Computed values

Q: What does r2SCAN+U shifted to the HSE06 gap give for Mo₈O₁₀Zn (I4₁)?
A: The refractive index perpendicular to the c axis at 589 nm is 3.41 and the c-axis refractive index at 589 nm is 3.74.

Task: estimate the r2SCAN shifted to the HSE06 gap result for Cu3SnP7 (P21/m).
Answer: refractive index (589 nm, nearly ⊥ ab plane) 4.68, refractive index n at 8° from [100] (λ = 589 nm) 4.86 and RI at 589 nm (along b) 5.56

Q: What does r2SCAN shifted to the HSE06 gap give for Te₄Ti₂V (Cm)?
A: The n at 589 nm along the indicatrix axis 56° from the crystallographic c axis is 2.96, the n (λ = 589 nm, E at 35° to b) is 2.99 and the refractive index n at 45° from [100] (λ = 589 nm) is 3.27.

Task: estimate the r2SCAN shifted to the HSE06 gap with spin–orbit coupling result for orthorhombic Br₅PbTl₃.
Answer: refractive index na at 589 nm 2.53, RI at 589 nm (along b) 2.55 and c-axis refractive index at 589 nm 2.57

As measured, IO7Sb5 (P21/c) has a refractive index of 2.3 (2MC (alpha), n2, second main vibration direction in the a-c plane).
Task: estimate the r2SCAN+rVV10 shifted to the HSE06 gap result for α-IO₇Sb₅.
Answer: refractive index n at 14° from [100] (λ = 589 nm) 2.32, RI at 589 nm (along b) 2.32 and n at 589 nm along the indicatrix axis 45° from the crystallographic c axis 2.37

Q: What does r2SCAN+U shifted to the HSE06 gap give for Mn₃O₈P₂ (P2₁/c)?
A: The RI at 589 nm (along b) is 1.70, the refractive index n at 27° from [100] (λ = 589 nm) is 1.71 and the n at 589 nm along the indicatrix axis 53° from the crystallographic c axis is 1.73.

Q: What does r2SCAN+rVV10 shifted to the HSE06 gap give for Rb2YNpSe4 (P2/m)?
A: The refractive index (589 nm, nearly ⊥ ab plane) is 2.32, the refractive index n at 5° from [100] (λ = 589 nm) is 2.64 and the RI at 589 nm (along b) is 2.79.

Q: What does r2SCAN+rVV10 shifted to the HSE06 gap give for C₅H₂Cl₂N₄ (P2₁2₁2₁)?
A: The refractive index na at 589 nm is 1.90, the RI at 589 nm (along b) is 2.01 and the c-axis refractive index at 589 nm is 1.72.

Q: What does r2SCAN shifted to the HSE06 gap give for HN₆P₃Sr (P2₁/c)?
A: The n at 589 nm along the indicatrix axis 14° from the crystallographic c axis is 1.93, the RI at 589 nm (along b) is 1.95 and the refractive index n at 26° from [100] (λ = 589 nm) is 1.95.

Q: What does r2SCAN shifted to the HSE06 gap give for CsCu₂F₈Rb (I-4)?
A: The refractive index perpendicular to the c axis at 589 nm is 1.72 and the c-axis refractive index at 589 nm is 1.43.

Experimentally, SSn (orthorhombic) has a refractive index of 3.6 (single crystal, infrared, extrapolated to zero wavelength, excluding lattice and free-carrier parts, infrared reflection).
Task: estimate the r2SCAN+rVV10 shifted to the HSE06 gap result for SSn (Cmcm).
Answer: refractive index na at 589 nm 2.85, RI at 589 nm (along b) 2.92 and c-axis refractive index at 589 nm 3.68

Q: What does r2SCAN shifted to the HSE06 gap with spin–orbit coupling give for LiAgBi2S4 (P2/m)?
A: The n at 589 nm along the indicatrix axis 8° from the crystallographic c axis is 4.30, the RI at 589 nm (along b) is 4.56 and the refractive index nearly perpendicular to (100) at a wavelength of 589 nm is 4.45.

Task: estimate the r2SCAN shifted to the HSE06 gap with spin–orbit coupling result for BiF₅Ge (P1).
Answer: refractive index n at 20° from [100] (λ = 589 nm) 1.77, n at 589 nm along the indicatrix axis 38° from the crystallographic c axis 1.78 and n (λ = 589 nm, E at 20° to b) 1.80

Task: estimate the r2SCAN+rVV10 shifted to the HSE06 gap result for Ta3SI7 (P3m1).
Answer: refractive index perpendicular to the c axis at 589 nm 2.96 and c-axis refractive index at 589 nm 2.44

Q: What does r2SCAN+U+rVV10 shifted to the HSE06 gap give for AuBr₆Cs₂Mn (I4/mmm)?
A: The refractive index perpendicular to the c axis at 589 nm is 1.53 and the c-axis refractive index at 589 nm is 1.91.

Task: estimate the r2SCAN+U shifted to the HSE06 gap result for In₂O₆VZn (P1).
Answer: refractive index (589 nm, nearly ⊥ ab plane) 2.10, n (λ = 589 nm, E at 7° to b) 2.17 and refractive index n at 23° from [100] (λ = 589 nm) 2.25